compound	symmetry	case	functional	remark	result
isolated neutral Ca–Mn atom pair	-	lowest-energy spin-unrestricted solution found	scalar-relativistic ωB97M-V	unlike r2SCAN's	number of spin-up minus spin-down electrons with the atoms 1.4 Å apart 3; number of spin-up minus spin-down electrons with the atoms 2.2 Å apart 5
amorphous Al2O3 on amorphous In3GaZn2O8	-	O atom (bonded to 2 Al at 1.72 to 1.93 Å and 1 In at 2.11 Å; 2.4 Å from the defect's centre; 0.9 Å into the amorphous Al2O3 from the interface) at an O vacancy (charge +2; 0.1 Å into the amorphous In3GaZn2O8 from the interface) in a stack	r²SCAN ΔSCF on HSE06 geometries	atoms' shifts narrowly missed their lab check; one small model of the interface; includes a wider rearrangement of the stack; atoms move off their sites; includes this model's interface dipole	O 1s binding energy shift relative to the average inside the defect-free amorphous In3GaZn2O8 0.84 eV
Ta adatom on a freestanding 2H-WSe2 monolayer	-	-	rev-vdW-DF2	the same atoms are lower as another defect; not checked against measurements	neutral defect formation energy referenced to bcc Ta 5.40 eV
monoclinic ZrO2	-	Re(Zr) center, lowest-energy configuration for each charge state	HSE06	the supercell may bias an open shell's anisotropy; not checked against measurements	ΔE^f (q = +1, E_F = E_v, hydrostatic, ΔV/V_0 = -1.5%) -112 meV; ΔE^f (q = +1, E_F = E_v, hydrostatic, ΔV/V_0 = +1.5%) 102 meV; formation energy at -2% (001) biaxial strain relative to the unstrained crystal, charge state +1, Fermi level at the valence band maximum -297 meV; formation energy at +2% (001) biaxial strain relative to the unstrained crystal, charge state +1, Fermi level at the valence band maximum 186 meV; ΔE_f (q = +1, E_F = E_VBM) at -1% strain under uniaxial stress along [100] -54 meV; ΔE_f (q = +1, E_F = E_VBM) at +1% strain under uniaxial stress along [100] 53 meV
Nb(N(CH3)2)5 adsorbed on Si-terminated NbSi2(10-12)	-	-	rev-vdW-DF2	this method missed its lab check	adsorbate binding energy (negative = attractive) -0.97 eV; ΔE_form (ref. Nb(s), CH4(g), NH3(g), H2(g)) 8.01 eV
IrAl	Pm-3m	H trapped at a vacancy of Al, H next to 2 Ir, including the vacancy's formation, H taken from H2 gas, removed Al referred to the pure element	r²SCAN	not checked against measurements; the real crystal is probably full of vacancies, unlike this ideal one	dissolution energy neglecting zero-point vibrations 2.12 eV; dissolution energy including zero-point vibrational energy 2.16 eV
gaseous HfH3(SH)	-	name: trihydrido(sulfanyl)hafnium	ωB97M-V without VV10//ωB97X-D3(BJ)	not checked against measurements	static electronic polarizability (α_xx + α_yy + α_zz)/3 10.1 Å3
non-crystalline In–Ga–Zn oxide with [In]:[Ga]:[Zn] = 1:1:4	-	In atom (with a share of the trapped electrons; neighbours O at 2.10, 2.20, 2.30 and 2.40 Å; nearest metal Zn at 2.68 Å; 4.08 Å from the defect) at interstitial H (charge -1; as a hydroxyl; nearest metals Ga at 2.4 Å, Zn at 2.5 Å, Zn at 2.6 Å, Ga at 2.8 Å and Ga at 3.0 Å)	HSE06 on r²SCAN geometries	such values missed their lab check, which had only other elements; a learned potential made the glass; it may ionize in a larger cell; metals trap two of the electrons, and in HSE06 such forms are almost never as stable as charge +1	C_Q (e²qQ/h) of ¹¹⁵In -258 MHz; asymmetry parameter η of the electric field gradient tensor 0.35